Relaxed structures from a DFT study of interstitial O near the interface of SiO2 on Si(111)

They can include metastable forms and reference structures, such as a clean host or a free molecule. Learned potentials proposed many of the starting structures, and made any amorphous part.

A periodic cell (H6O86Si182, charge -1, net moment 1 μB), relaxed in HSE06:
274
Lattice="11.5491 0 0 0 13.3358 0 -0.2515 0.7446 30.4363" pbc="T T T"
Si 9.54 3.612 0.576
Si 7.597 0.195 0.657
Si 11.436 0.275 0.707
Si 1.955 3.446 0.748
Si 0.027 6.894 0.732
Si 3.758 6.93 0.744
Si 1.849 10.274 0.73
Si 5.606 10.33 0.688
Si 9.58 10.254 0.67
Si 3.773 0.385 0.794
Si 5.674 3.594 0.832
Si 7.62 6.853 0.862
Si 7.643 2.454 1.407
Si 7.586 9.166 1.362
Si 11.458 2.501 1.451
Si 1.896 5.715 1.484
Si 9.611 5.797 1.491
Si 11.487 9.132 1.487
Si 3.751 9.151 1.522
Si 1.844 12.515 1.451
Si 5.664 12.515 1.515
Si 9.533 12.466 1.477
Si 5.662 5.814 1.586
Si 3.818 2.496 1.76
Si 7.643 2.463 3.791
Si 11.469 2.488 3.825
Si 1.87 5.77 3.846
Si 9.586 5.793 3.842
Si 11.473 9.136 3.836
Si 7.612 9.155 3.759
Si 1.844 12.493 3.82
Si 9.541 12.474 3.832
Si 5.685 5.818 3.914
Si 3.772 9.149 3.866
Si 5.684 12.491 3.865
Si 3.789 2.484 4.047
Si 9.552 1.363 4.616
Si 7.639 4.689 4.598
Si 1.846 8.011 4.609
Si 9.531 8.033 4.59
Si 5.707 8.055 4.637
Si 3.755 11.377 4.641
Si 7.614 11.359 4.609
Si 11.471 11.367 4.607
Si 1.822 1.359 4.664
Si 5.739 1.359 4.677
Si 3.776 4.718 4.724
Si 11.49 4.689 4.652
Si 1.833 1.356 7.016
Si 5.725 1.356 7.017
Si 9.552 1.365 6.976
Si 3.782 4.713 7.046
Si 7.64 4.697 6.954
Si 11.488 4.696 6.999
Si 1.85 8.022 6.963
Si 5.708 8.049 6.992
Si 9.54 8.028 6.956
Si 3.765 11.372 6.998
Si 7.625 11.357 6.969
Si 11.469 11.366 6.962
Si 7.64 0.236 7.775
Si 11.456 0.239 7.785
Si 3.775 0.258 7.788
Si 1.856 3.586 7.788
Si 5.723 3.59 7.76
Si 9.552 3.59 7.757
Si 3.776 6.94 7.782
Si 7.622 6.915 7.763
Si 11.471 6.927 7.756
Si 1.832 10.243 7.751
Si 9.55 10.245 7.75
Si 5.697 10.268 7.78
Si 1.868 3.593 10.13
Si 5.733 3.59 10.1
Si 9.557 3.599 10.105
Si -0.067 6.928 10.113
Si 3.773 6.927 10.128
Si 7.621 6.914 10.125
Si 1.825 10.238 10.103
Si 9.554 10.243 10.108
Si 5.701 10.266 10.137
Si 7.633 13.574 10.123
Si 11.455 13.576 10.139
Si 3.777 0.261 10.151
Si -0.07 2.485 10.868
Si 3.812 2.506 10.9
Si 7.646 2.465 10.885
Si 1.849 5.814 10.919
Si 5.687 5.798 10.908
Si 9.561 5.825 10.895
Si 7.631 9.142 10.896
Si 11.457 9.132 10.945
Si 3.757 9.153 10.883
Si 9.53 12.449 10.927
Si 1.837 12.453 10.886
Si 5.705 12.486 10.937
Si -0.054 2.501 13.198
Si 7.674 2.471 13.229
Si 9.585 5.829 13.244
Si 3.745 9.15 13.222
Si 1.831 12.442 13.232
Si 3.842 2.532 13.251
Si 1.838 5.804 13.28
Si 5.68 5.783 13.265
Si -0.104 9.125 13.323
Si 7.639 9.147 13.251
Si 9.508 12.45 13.284
Si 5.705 12.501 13.301
Si 1.899 1.37 13.837
Si 7.663 4.704 13.949
Si 5.685 8.037 13.918
Si 9.605 1.354 13.987
Si 3.77 11.359 14.022
Si 5.751 1.409 14.069
Si -0.08 4.691 14.087
Si 1.851 8.023 14.067
Si 9.507 8.015 14.146
Si 7.583 11.338 14.133
Si 11.429 11.362 14.067
Si 3.741 4.733 14.163
Si 1.984 1.365 16.12
Si 5.654 8.022 16.227
Si 9.772 1.404 16.304
Si 7.676 4.676 16.259
Si 5.753 1.495 16.424
Si 11.321 4.65 16.445
Si 1.829 8.044 16.427
Si 3.733 11.368 16.367
Si 11.366 11.358 16.429
Si 7.504 11.227 16.501
Si 3.656 4.767 16.588
Si 9.47 7.968 16.55
Si 0.134 13.608 17.007
Si 3.858 13.611 17.038
Si 1.709 3.481 17.124
Si 5.693 3.762 17.103
Si 7.429 6.819 17.134
Si 1.762 10.286 17.087
Si -0.073 6.891 17.199
Si 5.531 10.131 17.234
Si 3.805 7.059 17.279
Si 9.448 10.202 17.311
Si 7.811 1.132 17.5
Si 9.355 3.497 17.482
O 8.236 2.486 18.34
H 3.754 13.622 18.515
O 0.513 0.478 18.61
O 1.522 3.001 18.716
O 5.944 4.041 18.719
O 6.892 6.561 18.697
O 1.693 10.358 18.723
O 7.542 13.332 18.653
O 9.954 4.19 18.897
O 4.128 7.443 18.882
O 5.285 9.826 18.859
O 9.415 10.082 18.965
Si 1.166 1.646 19.517
Si 0.141 6.885 19.547
Si 6.522 5.254 19.614
Si 4.571 8.712 19.825
H 1.177 5.897 19.929
O 0.632 8.356 20.101
Si 1.669 9.606 20.142
O 10.25 6.422 20.216
Si 8.037 13.207 20.171
O 2.493 1.091 20.261
Si 9.525 4.949 20.251
O 9.54 13.745 20.332
O 7.912 4.955 20.379
O 3.191 9.208 20.505
Si 8.914 10.353 20.473
O 7.959 11.647 20.529
O 0.096 1.911 20.697
O 5.313 5.451 20.695
O 5.567 8.461 21.107
O 8.045 9.16 21.123
O 7.139 0.7 21.19
O 1.22 10.703 21.236
Si 10.625 0.887 21.412
O 10.179 10.59 21.423
O 4.711 1.435 21.543
O 10.036 4.231 21.596
Si 3.119 1.486 21.683
O -0.172 12.893 21.935
Si -0.056 11.285 22.012
O 2.665 2.983 22.11
Si 6.728 9.1 22.061
Si 6.03 0.933 22.298
Si 5.199 5.521 22.296
O 9.994 1.776 22.619
O 1.442 6.93 22.582
O 6.292 10.543 22.636
O 6.666 6.036 22.713
O 3.974 6.471 22.806
Si 10.384 3.341 22.871
H 0.627 7.287 22.932
O 2.621 13.804 22.851
O 5.088 4.107 23.077
O 5.687 12.957 23.14
O 0.381 3.446 23.228
O 6.576 2.01 23.358
Si 1.943 3.42 23.494
O 7.107 8.354 23.471
Si 2.563 6.383 23.611
O 0.067 10.861 23.554
Si 6.069 11.577 23.84
O 2.397 4.845 24.031
Si 7.041 6.849 24.036
Si 5.967 3.267 24.136
O 9.669 3.927 24.187
Si 2.249 0.75 24.406
O 2.313 2.341 24.641
O 8.434 6.284 24.663
O 0.74 13.629 24.692
O 7.192 4.04 24.822
O 4.833 11.155 24.78
O 7.348 11.768 24.837
H 9.854 13.09 24.887
O 2.383 7.153 25.035
Si 0.748 10.6 24.974
O 2.325 10.902 24.984
Si 8.625 4.715 25.091
O 5.807 6.598 25.077
O 0.602 9.04 25.31
O 5.005 2.837 25.361
O 3.294 13.303 25.358
Si 3.562 11.725 25.584
Si 11.105 13.067 25.638
Si 1.474 7.943 26.104
O 0.021 11.56 26.051
Si 7.545 11.972 26.432
O 9.057 4.62 26.646
Si 5.726 6.252 26.656
O 7.519 13.531 26.846
Si 5.075 3.234 26.924
O 8.942 11.291 26.89
O 5.769 4.691 27.049
O 0.339 7.136 26.959
O 10.942 13.961 26.963
O 7.035 6.997 27.191
O 2.461 8.589 27.213
O 6.378 11.239 27.242
O 3.791 11.497 27.174
O 4.363 6.804 27.286
O 3.623 3.292 27.601
O 5.913 2.112 27.713
O 10.924 3.141 27.823
O 10.627 9.371 27.801
O 1.555 1.76 27.937
O 8.482 2.386 27.855
Si 9.409 3.69 27.919
Si 7.292 1.332 27.969
Si 3.761 8.089 28.031
O 4.878 9.244 28.014
Si 5.029 10.846 27.992
Si -0.042 1.648 28.057
O 9.473 7.046 28.094
Si 10.907 7.785 28.077
Si 9.304 10.266 28.084
O 8.068 9.227 28.232
Si 7.976 7.618 28.302
Si 2.68 2.618 28.708
O 9.219 4.421 29.354
O 11.087 1.067 29.502
O 0.007 7.609 29.536
O 3.397 7.695 29.54
O 9.453 11.091 29.46
O 5.098 11.349 29.515
O 7.281 14.05 29.458
O 3.501 1.562 29.631
O 1.985 3.8 29.592
O 7.298 7.232 29.696
H 1.615 10.986 29.675
H 5.266 4.355 29.788

A periodic cell (H6O86Si182, charge -2), relaxed in HSE06:
274
Lattice="11.5491 0 0 0 13.3358 0 -0.2515 0.7446 30.4363" pbc="T T T"
Si 9.537 3.613 0.573
Si 7.59 0.202 0.655
Si 11.441 0.28 0.701
Si 0.02 6.9 0.731
Si 3.749 6.929 0.735
Si 1.846 10.277 0.731
Si 5.599 10.337 0.689
Si 9.584 10.266 0.671
Si 3.769 0.39 0.804
Si 1.942 3.453 0.77
Si 5.667 3.597 0.839
Si 7.613 6.853 0.857
Si 7.585 9.17 1.35
Si 7.639 2.458 1.409
Si 11.448 2.501 1.461
Si 1.887 5.722 1.491
Si 9.605 5.799 1.488
Si 3.747 9.15 1.519
Si 11.484 9.136 1.49
Si 1.842 12.517 1.457
Si 5.661 12.52 1.52
Si 9.531 12.477 1.473
Si 5.654 5.817 1.587
Si 3.812 2.501 1.772
Si 7.64 2.463 3.793
Si 11.463 2.486 3.833
Si 9.583 5.794 3.84
Si 11.47 9.137 3.839
Si 7.611 9.156 3.751
Si 1.842 12.493 3.824
Si 9.54 12.479 3.829
Si 1.866 5.773 3.852
Si 5.68 5.819 3.916
Si 3.769 9.147 3.864
Si 5.683 12.492 3.869
Si 3.786 2.484 4.057
Si 9.547 1.363 4.624
Si 7.636 4.689 4.599
Si 1.844 8.013 4.615
Si 9.527 8.034 4.59
Si 5.707 8.056 4.636
Si 3.754 11.375 4.642
Si 7.614 11.359 4.608
Si 11.468 11.368 4.61
Si 1.818 1.358 4.671
Si 5.737 1.36 4.682
Si 3.773 4.72 4.731
Si 11.485 4.69 4.656
Si 1.83 1.354 7.023
Si 5.724 1.354 7.021
Si 9.549 1.362 6.982
Si 7.638 4.695 6.955
Si 11.485 4.695 7.003
Si 1.849 8.021 6.967
Si 5.708 8.048 6.991
Si 9.538 8.027 6.957
Si 3.764 11.369 6.999
Si 7.625 11.355 6.969
Si 11.467 11.365 6.965
Si 3.78 4.711 7.052
Si 7.638 0.233 7.78
Si 11.453 0.237 7.793
Si 3.775 0.256 7.792
Si 1.852 3.583 7.795
Si 5.722 3.587 7.765
Si 9.549 3.588 7.762
Si 3.776 6.939 7.784
Si 7.621 6.912 7.765
Si 11.469 6.926 7.758
Si 1.83 10.243 7.753
Si 9.549 10.244 7.754
Si 5.697 10.266 7.782
Si 1.865 3.588 10.137
Si 5.734 3.585 10.105
Si 9.556 3.595 10.11
Si -0.069 6.927 10.115
Si 3.774 6.925 10.129
Si 7.621 6.913 10.125
Si 1.824 10.235 10.105
Si 9.551 10.242 10.111
Si 5.703 10.263 10.138
Si 7.632 13.567 10.127
Si 11.451 13.571 10.146
Si 3.779 0.255 10.155
Si -0.075 2.479 10.878
Si 3.811 2.501 10.903
Si 7.647 2.457 10.892
Si 1.85 5.811 10.918
Si 5.688 5.794 10.909
Si 9.56 5.821 10.897
Si 7.631 9.138 10.902
Si 11.456 9.131 10.947
Si 3.758 9.15 10.883
Si 9.527 12.445 10.941
Si 1.838 12.451 10.887
Si 5.705 12.48 10.947
Si -0.063 2.49 13.212
Si 7.678 2.459 13.238
Si 9.586 5.825 13.247
Si 3.75 9.145 13.222
Si 1.834 12.433 13.232
Si 3.845 2.522 13.253
Si 1.839 5.799 13.278
Si 5.683 5.779 13.265
Si -0.108 9.125 13.325
Si 7.638 9.159 13.253
Si 9.486 12.43 13.297
Si 5.728 12.477 13.31
Si 1.899 1.362 13.832
Si 7.665 4.695 13.946
Si 5.693 8.032 13.914
Si 9.602 1.333 14.012
Si 3.776 11.356 14.022
Si 5.754 1.39 14.067
Si -0.078 4.686 14.087
Si 1.851 8.022 14.059
Si 9.5 8.012 14.141
Si 11.427 11.365 14.064
Si 3.743 4.727 14.158
Si 7.584 11.317 14.205
Si 1.988 1.359 16.115
Si 5.666 8.043 16.222
Si 9.76 1.382 16.34
Si 7.678 4.666 16.256
Si 5.759 1.486 16.42
Si 11.31 4.649 16.442
Si 1.831 8.047 16.419
Si 3.758 11.339 16.367
Si 11.342 11.343 16.424
Si 9.464 7.998 16.545
Si 3.66 4.775 16.581
Si 7.495 11.548 16.574
Si 0.139 13.594 16.996
Si 3.865 13.592 17.012
Si 1.709 3.485 17.102
Si 5.689 3.752 17.089
Si 7.437 6.817 17.105
Si 1.756 10.293 17.066
Si -0.084 6.899 17.17
Si 5.632 10.163 17.202
Si 3.818 7.07 17.251
Si 9.341 10.25 17.252
Si 7.775 1.04 17.509
Si 9.338 3.454 17.472
O 8.217 2.452 18.303
H 3.756 13.607 18.489
O 0.537 0.467 18.603
O 1.533 3.001 18.699
O 5.94 4.043 18.708
O 6.904 6.562 18.677
O 1.676 10.356 18.708
O 5.336 9.829 18.835
O 7.379 13.463 18.824
O 9.95 4.146 18.892
O 4.146 7.449 18.858
O 9.362 10.101 18.922
Si 1.192 1.642 19.495
Si 0.156 6.872 19.511
Si 6.531 5.257 19.587
Si 4.601 8.724 19.783
H 1.193 5.88 19.882
O 0.664 8.331 20.093
Si 1.688 9.594 20.117
O 2.531 1.105 20.241
Si 9.531 4.929 20.229
O 10.275 6.393 20.2
Si 8.026 13.248 20.256
O 9.542 13.781 20.332
O 7.918 4.957 20.363
Si 8.912 10.366 20.437
O 3.219 9.222 20.466
O 7.984 11.673 20.562
O 0.137 1.902 20.695
O 5.326 5.46 20.679
O 5.576 8.458 21.09
O 8.05 9.178 21.114
O 1.247 10.676 21.236
O 7.233 0.678 21.411
Si 10.653 0.883 21.398
O 10.205 10.564 21.366
O 4.744 1.418 21.556
O 10.023 4.215 21.59
Si 3.146 1.482 21.667
O -0.16 12.872 21.904
Si 6.733 9.097 22.041
Si -0.046 11.263 21.976
O 2.692 2.974 22.116
Si 5.219 5.519 22.276
Si 6.013 0.902 22.39
O 10.057 1.766 22.632
O 1.467 6.87 22.564
O 6.279 10.527 22.644
O 6.687 6.024 22.705
O 3.999 6.462 22.815
O 2.627 13.796 22.827
Si 10.404 3.342 22.863
H 0.627 7.196 22.882
O 5.118 4.094 23.045
O 0.4 3.505 23.217
O 5.596 12.915 23.183
O 6.492 1.949 23.508
Si 1.96 3.416 23.491
O 7.122 8.346 23.454
O 0.051 10.848 23.528
Si 2.585 6.359 23.61
Si 6.037 11.54 23.856
Si 7.058 6.844 24.021
O 2.447 4.823 24.053
Si 5.937 3.288 24.17
O 9.671 3.907 24.184
Si 2.248 0.728 24.379
O 2.294 2.316 24.631
O 8.448 6.275 24.657
O 0.741 13.597 24.665
O 7.191 4.037 24.835
O 4.816 11.09 24.81
O 7.319 11.757 24.847
Si 0.723 10.589 24.95
H 9.841 13.118 24.893
O 2.372 7.145 25.025
O 2.301 10.891 24.985
Si 8.631 4.705 25.083
O 5.826 6.588 25.068
O 0.583 9.029 25.297
O 3.294 13.28 25.334
O 4.938 2.966 25.397
Si 3.544 11.702 25.582
Si 11.104 13.065 25.623
O -0.012 11.546 26.027
Si 1.462 7.939 26.09
Si 7.523 11.972 26.438
O 9.062 4.618 26.643
Si 5.743 6.287 26.654
O 7.498 13.533 26.847
O 8.923 11.296 26.898
Si 5.081 3.302 26.963
O 0.33 7.138 26.956
O 10.981 13.958 26.955
O 5.815 4.74 27.106
O 7.03 7.081 27.172
O 2.448 8.588 27.202
O 3.766 11.501 27.179
O 4.365 6.827 27.262
O 6.359 11.242 27.256
O 5.92 2.143 27.696
O 3.643 3.363 27.668
O 10.931 3.14 27.811
O 10.623 9.38 27.797
O 1.578 1.791 27.922
O 8.493 2.377 27.85
Si 9.415 3.685 27.913
Si 7.285 1.343 27.963
Si -0.018 1.655 28.046
Si 3.746 8.093 28.025
O 4.853 9.256 28.035
Si 5.005 10.857 28.001
O 9.464 7.06 28.092
Si 10.902 7.794 28.073
Si 9.309 10.286 28.096
Si 7.973 7.643 28.312
O 8.076 9.252 28.292
Si 2.683 2.644 28.729
O 9.226 4.415 29.349
O 7.261 0.729 29.454
O 11.117 1.075 29.494
O 0.002 7.618 29.533
O 3.381 7.677 29.529
O 9.482 11.122 29.462
O 5.075 11.371 29.52
O 3.497 1.574 29.641
O 1.958 3.805 29.613
O 7.287 7.218 29.691
H 1.609 10.991 29.675
H 5.257 4.356 29.796

A periodic cell (H6O86Si182, charge +1, net moment 1 μB), relaxed in HSE06:
274
Lattice="11.5491 0 0 0 13.3358 0 -0.2515 0.7446 30.4363" pbc="T T T"
Si 7.599 0.196 0.648
Si 9.541 3.612 0.552
Si 11.433 0.276 0.694
Si 1.955 3.44 0.735
Si 0.023 6.89 0.722
Si 3.746 6.93 0.733
Si 1.846 10.27 0.726
Si 5.596 10.326 0.684
Si 9.579 10.25 0.668
Si 3.769 0.383 0.778
Si 5.676 3.593 0.821
Si 7.617 6.848 0.853
Si 7.651 2.456 1.4
Si 11.461 2.502 1.445
Si 7.587 9.164 1.359
Si 1.846 12.514 1.444
Si 1.896 5.709 1.482
Si 9.614 5.793 1.486
Si 3.749 9.149 1.527
Si 11.49 9.129 1.489
Si 5.668 12.516 1.507
Si 9.538 12.465 1.474
Si 5.659 5.812 1.579
Si 3.826 2.495 1.752
Si 7.645 2.459 3.782
Si 11.47 2.482 3.816
Si 1.869 5.761 3.841
Si 9.585 5.787 3.836
Si 7.614 9.147 3.753
Si 11.473 9.128 3.835
Si 1.844 12.486 3.812
Si 9.543 12.468 3.825
Si 5.681 5.81 3.907
Si 3.772 9.14 3.866
Si 5.686 12.484 3.856
Si 3.788 2.475 4.038
Si 9.558 1.357 4.612
Si 7.642 4.684 4.598
Si 1.851 8.003 4.612
Si 5.714 8.048 4.635
Si 9.536 8.027 4.595
Si 3.76 11.372 4.638
Si 7.62 11.352 4.606
Si 11.476 11.361 4.609
Si 1.826 1.352 4.663
Si 5.747 1.354 4.672
Si 3.779 4.71 4.726
Si 11.493 4.683 4.651
Si 1.834 1.345 7.015
Si 5.729 1.345 7.011
Si 9.556 1.353 6.97
Si 3.781 4.697 7.048
Si 7.641 4.688 6.954
Si 11.488 4.684 6.994
Si 1.855 8.009 6.962
Si 5.715 8.036 6.986
Si 9.547 8.019 6.962
Si 7.63 11.345 6.965
Si 3.769 11.361 6.993
Si 11.473 11.356 6.965
Si 3.784 0.249 7.788
Si 7.649 0.226 7.773
Si 11.461 0.232 7.792
Si 1.854 3.573 7.796
Si 5.73 3.579 7.763
Si 9.558 3.577 7.756
Si 3.788 6.928 7.777
Si 7.631 6.907 7.771
Si 11.483 6.914 7.76
Si 1.841 10.232 7.75
Si 9.558 10.239 7.761
Si 5.705 10.256 7.777
Si 1.859 3.574 10.139
Si 5.737 3.573 10.103
Si 9.559 3.58 10.102
Si -0.049 6.908 10.116
Si 3.79 6.913 10.119
Si 7.63 6.904 10.132
Si 1.834 10.22 10.101
Si 5.708 10.249 10.131
Si 9.561 10.233 10.122
Si 3.784 13.581 10.15
Si 7.641 13.559 10.119
Si 11.458 13.564 10.146
Si 7.654 2.448 10.891
Si -0.079 2.468 10.901
Si 3.811 2.495 10.896
Si 1.881 5.798 10.923
Si 5.7 5.782 10.912
Si 9.576 5.806 10.887
Si -0.077 9.113 10.944
Si 3.771 9.136 10.883
Si 7.64 9.133 10.911
Si 1.846 12.438 10.882
Si 9.539 12.443 10.949
Si 5.719 12.469 10.931
Si 7.67 2.44 13.235
Si -0.072 2.471 13.244
Si 3.826 2.521 13.241
Si 9.598 5.812 13.23
Si 3.763 9.128 13.22
Si 1.84 12.417 13.222
Si 1.9 5.792 13.284
Si 5.696 5.762 13.269
Si -0.087 9.096 13.317
Si 7.643 9.127 13.266
Si 9.515 12.439 13.312
Si 5.72 12.47 13.29
Si 1.898 1.344 13.838
Si 7.682 4.679 13.936
Si 5.695 8.011 13.942
Si 5.728 1.386 14.032
Si -0.034 4.699 14.039
Si 3.787 11.341 14.009
Si 9.581 1.337 14.085
Si 1.876 8.009 14.08
Si 9.523 7.989 14.134
Si -0.102 11.333 14.059
Si 3.79 4.699 14.214
Si 7.597 11.312 14.16
Si 1.935 1.311 16.118
Si 7.689 4.709 16.244
Si 5.646 8.007 16.253
Si 3.766 11.356 16.345
Si 9.609 1.064 16.443
Si 5.742 1.404 16.375
Si 0.053 4.781 16.381
Si 1.898 8.021 16.441
Si 11.41 11.252 16.41
Si 9.479 7.918 16.525
Si 7.522 11.213 16.562
Si 3.801 4.685 16.671
Si 0.132 13.481 17.031
Si 3.821 13.59 17.032
Si 1.834 10.26 17.087
Si 7.559 13.478 17.124
Si 1.823 3.419 17.156
Si 5.866 3.633 17.211
Si 7.424 6.818 17.152
Si -0.028 6.966 17.252
Si 3.847 7.013 17.349
Si 5.537 10.107 17.251
Si 9.489 10.12 17.307
O 9.599 2.389 17.407
Si 9.65 4 17.357
H 3.753 13.607 18.511
O 0.522 13.751 18.616
O 1.516 2.955 18.716
O 6.908 6.493 18.705
O 1.758 10.402 18.712
O 7.406 13.753 18.736
O 6.243 3.894 18.807
O 9.801 4.455 18.907
O 4.121 7.462 18.936
O 5.269 9.839 18.869
O 9.521 9.92 18.948
Si 1.151 1.598 19.527
Si 0.159 6.979 19.619
Si 6.585 5.223 19.689
Si 4.561 8.749 19.866
H 1.163 5.96 19.994
O 0.659 8.449 20.119
O 7.97 11.635 20.121
Si 7.997 13.242 20.132
Si 1.688 9.703 20.157
O 2.475 1.052 20.27
Si 9.533 5.125 20.349
O 10.254 6.59 20.295
O 9.498 13.774 20.317
Si 8.922 10.362 20.386
O 3.195 9.281 20.546
O 7.934 5.076 20.566
O 0.059 1.917 20.663
O 5.303 5.387 20.675
O 5.567 8.502 21.129
O 8.033 9.231 21.109
O 1.182 10.825 21.192
O 7.143 13.803 21.343
Si 10.565 0.935 21.409
O 10.119 10.726 21.38
O 4.718 1.372 21.518
O 10.181 4.317 21.565
Si 3.124 1.445 21.687
Si -0.098 11.359 22.005
O 11.319 12.968 21.988
O 2.681 2.948 22.106
Si 6.73 9.166 22.068
Si 5.154 5.525 22.285
Si 5.997 0.881 22.356
O 9.904 1.87 22.56
O 1.349 6.911 22.604
O 6.313 10.633 22.607
O 6.589 6.116 22.702
O 3.896 6.452 22.741
Si 10.403 3.394 22.859
O 2.623 13.77 22.854
H 0.594 7.344 23.001
O 5.076 4.122 23.084
O 6.571 2.028 23.32
O 0.39 3.333 23.251
O 5.58 12.99 23.288
Si 1.958 3.377 23.497
O 7.09 8.416 23.476
O 0.043 10.847 23.517
Si 2.509 6.365 23.593
Si 6.037 11.579 23.881
O 2.362 4.824 24.009
Si 6.991 6.905 24.033
Si 5.973 3.274 24.123
O 9.691 4.049 24.135
Si 2.269 0.721 24.415
O 2.366 2.313 24.642
O 8.385 6.333 24.653
O 0.753 13.627 24.706
O 7.208 4.053 24.78
O 4.818 11.067 24.799
Si 0.72 10.586 24.945
O 7.328 11.76 24.857
H 9.855 13.117 24.87
O 2.364 7.136 25.02
O 2.298 10.887 24.959
Si 8.617 4.767 25.067
O 5.764 6.641 25.077
O 0.581 9.024 25.279
O 5.031 2.826 25.356
O 3.307 13.26 25.36
Si 3.545 11.676 25.583
Si 11.101 13.066 25.63
O -0.011 11.544 26.019
Si 1.46 7.938 26.087
Si 7.529 11.976 26.448
O 9.057 4.638 26.62
Si 5.706 6.264 26.652
O 7.508 13.54 26.845
Si 5.079 3.238 26.915
O 8.929 11.299 26.903
O 5.771 4.698 27.023
O 0.331 7.136 26.953
O 10.939 13.944 26.966
O 7.016 7.01 27.187
O 2.455 8.589 27.189
O 3.76 11.455 27.176
O 4.343 6.787 27.306
O 6.361 11.252 27.264
O 3.623 3.298 27.587
O 5.908 2.126 27.728
O 8.475 2.403 27.834
O 10.92 3.142 27.794
O 10.621 9.371 27.797
O 1.551 1.763 27.926
Si 9.408 3.701 27.889
Si 7.29 1.345 27.962
Si -0.046 1.651 28.04
Si 3.742 8.087 28.024
O 4.875 9.227 28.022
Si 5.01 10.831 27.994
O 9.461 7.047 28.085
Si 10.896 7.785 28.066
Si 9.299 10.267 28.085
O 8.061 9.231 28.248
Si 7.966 7.622 28.295
Si 2.679 2.621 28.689
O 9.229 4.424 29.336
O 7.295 0.726 29.454
O 11.083 1.086 29.495
O -0.005 7.607 29.531
O 3.36 7.708 29.537
O 9.46 11.088 29.465
O 5.068 11.338 29.52
O 3.498 1.565 29.622
O 1.987 3.8 29.584
O 7.297 7.222 29.694
H 1.613 10.976 29.672
H 5.267 4.35 29.778
